Simulation summary

monoclinic Mo2NiO6 (C2/m, monoclinic) by r2SCAN+U => net magnetic moment 0.0 μB per atom
orthorhombic NiCuF8 (Imm2, orthorhombic) by r²SCAN => net magnetic moment 0.0 μB per atom
2H-InCuO2 (P6_3/mmc, hexagonal) by r2SCAN+U+rVV10 => net magnetic moment 0.0 μB per atom
KBa7Ni8O24 (P-6m2) by r²SCAN => net magnetic moment 0.0 μB per atom